Calculated properties

Hg4S3Se (space group R-3m), at 1.5 GPa by PET-OMat-S (machine-learned potential) -> volume 22 A^3/atom
Cs2PbCdBr6 (space group P4/mmm) by r²SCAN -> formation energy per atom -1.6 eV per atom